## AlRh2Ta(1 1 0) in P4/mmm, t_film = 10.2 Å
r2SCAN+SOC results
computed electronic band gap: 0.00 eV

## Pt3Ti2(0 0 1) in Cmcm, t_film = 4.6 Å
HSE06 results
computed electronic band gap: 0.00 eV

## BaCo2N2, (101) film, about 8 Å thick (on the ordered crystal's own axes), with Cu for the outermost Co
PBEsol results
computed electronic band gap: 0.00 eV

## Pd7Si2Y(1 0 0) in I4/mmm, t_film = 6.0 Å
HSE12 results
computed electronic band gap: 0.00 eV